Simulation summary

rev-vdW-DF2 run on CH₃NH on Si-terminated tetragonal WSi₂(112) finished: shortest N-Si distance (adsorbate N, surface Si) = 1.72 Å, C–H bond length in the adsorbate = 1.10 Å, C–N bond length in the adsorbate = 1.46 Å, N–H bond length in the adsorbate = 1.02 Å
r2SCAN+rVV10 run on single Ru adatom on the Cu_0.75Zr_0.25 top layer of Cu(111) (remark: this method missed its lab check on metal adatoms; the adatom is metastable, as it's lower once it enters or rearranges the surface; the added element's arrangement is assumed) finished: adsorption energy referenced to the isolated gas-phase atom (negative if bound) = -5.175 eV
LAK on r2SCAN geometries run on non-crystalline In–Ga–Zn oxide with [In]:[Ga]:[Zn] = 2:1:3, In atom (bonded to 5 O; 2.99 Å from the defect) at an O vacancy (charge +2; the missing O was bonded to 2 In and 2 Zn; nearest metals Zn at 2.5 Å, Zn at 2.5 Å, In at 2.5 Å, In at 3.0 Å and Zn at 3.1 Å) (remark: such values missed their lab check, which had only other elements; a learned potential made the glass) finished: ¹¹⁵In quadrupolar coupling constant C_Q = 311 MHz
harmonic transition-state theory on r2SCAN+rVV10//rev-vdW-DF2 run on the reaction CHNH* → CNH* + H* on Si-terminated CoSi2(111) (remark: the same calculation in rev-vdW-DF2 missed its lab check on barriers; the barrier may be too low, as DFT didn't follow the whole path) finished: base-10 logarithm of the forward reaction rate constant in s⁻¹ at 200 °C = -0.3, base-10 logarithm of the forward reaction rate constant in s⁻¹ at 300 °C = 2.1, base-10 logarithm of the forward reaction rate constant in s⁻¹ at 400 °C = 3.8, log10 of the reverse rate constant in s⁻¹ at 300 °C, per site at unit coverages = 3.3
B2GP-PLYP-D3(BJ)//ωB97X-D3(BJ) run on Cl atom loss from gaseous WCl₃Br to form WCl₂Br (remark: not checked against measurements) finished: bond dissociation energy at 0 K = 3.95 eV
LDA on r2SCAN+rVV10 geometries run on Zn_Al substitutional defect at the 180° DW on (21-30) in wz-AlN, IDB* with kinks 2.5 u.c. apart, migration step = shift of the existing kinks, q = -1, A_wall = 82 Å² per defect (remark: not checked against measurements) finished: pristine-wall migration barrier for the same area of wall = 0.976 eV
LAK on r2SCAN geometries run on amorphous Ga-Zn oxide (Ga:Zn = 1:5), O atom (bonded to 1 Ga and 3 Zn; 3.86 Å from the defect) at an O vacancy (charge +2; the missing O was bonded to 1 Ga and 2 Zn; nearest metals Zn at 2.3 Å, Zn at 2.6 Å, Zn at 2.7 Å, Zn at 2.7 Å and Ga at 3.1 Å) (remark: such values missed their lab check; a learned potential made the glass; includes a lasting rearrangement of the glass) finished: ¹⁷O NMR quadrupolar coupling parameter C_Q = -2.56 MHz
r2SCAN meta-GGA run on N₂ molecule at an interstitial site in amorphous InGaZnO with an In:Ga:Zn ratio of 1:2:1, E_F at the conduction band minimum, N₂ gas reservoir, average for sites adjoining voids (remark: a learned potential made the glass; not checked against measurements; without dispersion) finished: energy required to form the defect in charge state 0 = 0.74 eV
r2SCAN meta-GGA run on GaN in P6₃mc, (10-10) IDB* finished: expansion normal to the fault plane = 0.044 Å
r2SCAN + Landauer transport run on fcc-Ir(001)/Cl/fcc-Ir(001) with an interfacial Cl areal density of 6.8 nm⁻², written bottom/top, parallel close-packed rows (remark: this method missed its lab check on sharp joins of pure metals; an idealized interface; a lower structure may exist) finished: areal resistance = 1.30 fΩ m², average reflection probability R = 72.4 %, Landauer–Büttiker conductance per unit area = 0.5578 ×10¹⁵ S/m²
a collision-limit estimate on PBE0-D3(BJ) run on gas-phase reaction LuMe3 → LuMe2 + Me (remark: not checked against measurements) finished: log10 of an upper bound on the high-pressure rate constant in s⁻¹ at 200 °C = -11.7, log10 of an upper bound on the high-pressure rate constant in s⁻¹ at 300 °C = -6.6, log10 of an upper bound on the high-pressure rate constant in s⁻¹ at 400 °C = -3.0
optB88-vdW//r2SCAN+rVV10 run on methylated amorphous SiO2 (a model of SiOCH), with 2.8 Si-CH3 and 1.4 OH per nm², reaction O-[C6H15Si]* + Ru(EtCp)2 → O-Ru(EtCp)* + [C6H15Si]EtCp (Ru(EtCp)2 = bis(ethylcyclopentadienyl)ruthenium) at a full inhibitor layer of (tert-butyl)(dimethylamino)dimethylsilane (bound by SiMe2(tBu)(NMe2) + H* → SiC6H15* + C2H7N; 0.7 per nm²), 1.45 nm² cell (remark: not checked against measurements; a structure isn't fully relaxed; from a constrained structure, not a true saddle; one patch of a glass that a learned potential made; the slab may have a lower form) finished: transition-state energy relative to the separated reactants = 2.41 eV, activation barrier relative to the adsorbed state = 3.50 eV
LDA on r2SCAN+rVV10 geometries run on (001) slab in vacuum with 6 cation layers cleaved from bulk θ-Al₂O₃ (space group C2/m), indexed with a = 11.8 Å, b = 2.9 Å, c = 5.6 Å, (2×1) slab, each surface with 2 adsorbed H₂O per 34 Å² (remark: not checked against measurements; sensitive to the arrangement of H) finished: abs(E_vac(top face) − E_vac(bottom face)) = 0.00 eV
r2SCAN + dilute-defect thermodynamics with r2SCAN vibrations run on Pt₂Al₃ in P-3m1, aluminum antisite on the platinum site (remark: not checked against measurements) finished: log₁₀ of the thermal-equilibrium defect concentration per lattice site at 400 °C at exact stoichiometry = -13.4, log10 of the equilibrium defect site fraction (per lattice site) at 400 °C, 0.2 at.% Al excess = -2.7, log10 of the equilibrium defect site fraction (per lattice site) at 400 °C, 0.2 at.% Pt excess = -27.1
PBE0-D3(BJ)//ωB97X-D3(BJ) run on homolytic cleavage of the Mn–O bond in gaseous MnO (remark: not checked against measurements) finished: bond dissociation energy at 0 K = 3.97 eV
LAK on r2SCAN geometries run on amorphous-phase InGaZnO₄, In atom (bonded to 5 O at 2.06 to 2.17 Å), melt-quench model no. 7, without defects (remark: such values missed their lab check, which had only other elements; a learned potential made the glass) finished: ¹¹⁵In quadrupolar coupling constant C_Q = 269 MHz
r2SCAN meta-GGA run on sinoite (Si₂N₂O), oxygen divacancy, charge state +2 (remark: the vacancy's electrons may be shared out unevenly) finished: average net Bader charge of 2 silicon atoms at a distance of 2.5 Å from the defect centre = 2.30 e, average net Bader charge of 2 nitrogen atoms at a distance of 2.6 Å from the defect centre = -2.28 e, average net Bader charge of 2 nitrogen atoms at a distance of 2.8 Å from the defect centre = -2.29 e, average net Bader charge of 2 nitrogen atoms at a distance of 2.9 Å from the defect centre = -2.29 e, average net Bader charge of 2 silicon atoms at a distance of 3.3 Å from the defect centre = 2.95 e, average net Bader charge of 2 nitrogen atoms at a distance of 4.1 Å from the defect centre = -2.29 e
r2SCAN meta-GGA run on Si, technetium on a lattice site, most favourable atomic arrangement for each defect charge finished: defect relaxation volume for q = 0 = 1.0 Å3, minimum dE_f/dε over defect orientations for biaxial tensile strain in the (001) plane, charge state 0 = -16 meV/%, maximum dE_f/dε over defect orientations for biaxial tensile strain in the (001) plane, charge state 0 = 8 meV/%, strain sensitivity of the defect formation energy under [110] uniaxial tensile stress, signed minimum over orientations (q = 0) = -7 meV/%, maximum ∂E_form/∂ε over orientations, uniaxial tension along [110] with lateral relaxation, charge state 0 = 4 meV/%
r2SCAN meta-GGA run on trigonal LiNbO₃, ruthenium on the lithium site (remark: the spin is unsure) finished: m_loc(Ru), q = +2, PAW-sphere projection = 0.85 μB
RPBE run on Zr4Al3 in P6/mmm, off-center Cl on Zr's site, the 2e Zr site (remark: not checked against measurements) finished: defect formation energy relative to the lowest-energy Cl site at the Zr-rich limit where a native defect becomes spontaneous = 1.63 eV, defect formation energy relative to the lowest-energy Cl site at the Al-rich limit where a native defect becomes spontaneous = 0.00 eV, defect formation energy relative to the lowest-energy Cl site, with chemical potentials halfway between their extremes = 0.24 eV
HISS run on Si2=N• dangling bond near the Si₃N₄/Si(111) interface, 3.1 angstroms inside the Si₃N₄ (amorphous) from interface 2 (remark: one site in one model; one charge is only metastable; the glass itself may hold the carrier; the same calculation in HSE06 missed its lab check) finished: defect level (0/-1) above E_V of silicon = -0.48 eV
scalar-relativistic r2SCAN run on pair of neutral He and Ba atoms in vacuum, for the lowest-energy unrestricted determinant found finished: ⟨S²⟩ at 0.1 Å = 2.50, ⟨S²⟩ at 0.125 Å = 0.00, ⟨S²⟩ at 0.15 Å = 0.00, ⟨S²⟩ at 0.2 Å = 2.00, ⟨S²⟩ at 0.25 Å = 2.00, ⟨S²⟩ at 0.3 Å = 2.00
r2SCAN meta-GGA run on polar orthorhombic (Pca21) ZrO2 with Y on 6.25% of the cation sites, Gd on 6.25% of the cation sites and compensating vacancies on 3.12% of the O sites, stress-free, one quasi-random Zr28Y2Gd2O62 cell, single domain, axis 1 the long one and 3 along the polarization as counted from fluorite (remark: not checked against measurements; a more distorted form of the stress-free polar phase is lower) finished: C44 = 69 GPa, C55 = 63 GPa, C66 = 95 GPa
ωB97M-V//ωB97X-D3(BJ) run on SiH₃(CF₃)⁻(g) → SiH₂(CF₃)(g) + H⁻(g) (remark: not checked against measurements; the ion is at best metastable) finished: dissociation energy at 0 K = 2.72 eV